Computed values

We ran PBEsol+D3(BJ) on CuAgHgSnS$_{4}$ (I$\bar{4}$) and found that its energy of mixing from Cu2HgSnS4 and Ag2HgSnS4 in the I-42m structure is -3.140 meV/atom.